Calculated properties

With phonons at Γ and the response to a field (r2SCAN), we obtain for tricalcium diantimonide (Pnma) (temperature: 900, bands: hse06, carriers: holes, doping: 19) a static dielectric constant used in AMSET of 16.9 and an effective polar-optical-phonon (POP) energy of 23 meV.

Calculations on rucklidgeite (PbBi₂Te₄) (R3̄m) (temperature: 600, bands: hse06, carriers: holes, doping: 19) with phonons at Γ and the response to a field (r2SCAN+rVV10) yield a static dielectric constant used in AMSET of 88.0 and an effective polar-optical-phonon (POP) energy of 15 meV.

Calculations on YScTe2Se2 (P21/c) (temperature: 600, bands: hse06, carriers: electrons, doping: 19) with phonons at Γ and the response to a field (r2SCAN) yield a static dielectric constant used in AMSET of 26.7 and an effective polar-optical-phonon (POP) energy of 24 meV.

With phonons at Γ and the response to a field (r2SCAN+rVV10), we obtain for BiIrS (P213) (temperature: 600, bands: hse06, carriers: holes, doping: 19) a static dielectric constant used in AMSET of 25.6 and an effective polar-optical-phonon (POP) energy of 20 meV.

With phonons at Γ and the response to a field (r2SCAN), we obtain for ruthenium tetraphosphide (P4₁2₁2) (temperature: 600, bands: hse06, carriers: holes, doping: 19) a static dielectric constant used in AMSET of 19.3 and an effective polar-optical-phonon (POP) energy of 36 meV.

Calculations on ordered Mg₀.₇₅Hg₀.₂₅Se (P4̄3m) with phonons at Γ and the response to a field (r2SCAN+rVV10) yield a static dielectric constant used in AMSET of 9.2 and an effective polar-optical-phonon (POP) energy of 21 meV.

With phonons at Γ and the response to a field (r2SCAN), we obtain for ZnAs (Pbca) (temperature: 900, bands: hse06, carriers: holes, doping: 19) a static dielectric constant used in AMSET of 23.0 and an effective polar-optical-phonon (POP) energy of 20 meV.

With phonons at Γ and the response to a field (r2SCAN), we obtain for Au1 In1 Sn1 Te4 (I4̄) (temperature: 900, bands: hse06, carriers: electrons, doping: 19) a static dielectric constant used in AMSET of 15.9 and an effective polar-optical-phonon (POP) energy of 16 meV.

With phonons at Γ and the response to a field (r2SCAN), we obtain for ordered Mg₀.₂₅Cd₀.₅Zn₀.₂₅O (Imma) a static dielectric constant used in AMSET of 18.0 and an effective polar-optical-phonon (POP) energy of 63 meV.

Calculations on KTlIn2Te4 (I422) (temperature: 600, bands: hse06, carriers: electrons, doping: 19) with phonons at Γ and the response to a field (r2SCAN+rVV10) yield a static dielectric constant used in AMSET of 19.9 and an effective polar-optical-phonon (POP) energy of 10 meV.

With phonons at Γ and the response to a field (r2SCAN+rVV10), we obtain for silver indium disulfide (P4̄m2) (temperature: 600, bands: hse06, carriers: holes, doping: 19) a static dielectric constant used in AMSET of 9.7 and an effective polar-optical-phonon (POP) energy of 34 meV.

Calculations on Ag3Cu3Ta2Te8 (R3m) (temperature: 600, bands: hse06, carriers: electrons, doping: 19) with phonons at Γ and the response to a field (r2SCAN) yield a static dielectric constant used in AMSET of 7.9 and an effective polar-optical-phonon (POP) energy of 14 meV.

With phonons at Γ and the response to a field (r2SCAN), we obtain for gallium(III) arsenate (I4₁md) (temperature: 300, bands: hse06, carriers: electrons, doping: 19) a static dielectric constant used in AMSET of 20.8 and an effective polar-optical-phonon (POP) energy of 73 meV.

Calculations on Lu1 Sb1 Te3 (R3̄m) (temperature: 600, bands: hse06, carriers: holes, doping: 19) with phonons at Γ and the response to a field (r2SCAN+rVV10) yield a static dielectric constant used in AMSET of 56.7 and an effective polar-optical-phonon (POP) energy of 17 meV.

Calculations on Mg2 Ni3 O8 (C2/m) with phonons at Γ and the response to a field (r2SCAN+U) yield a static dielectric constant used in AMSET of 11.6 and an effective polar-optical-phonon (POP) energy of 63 meV.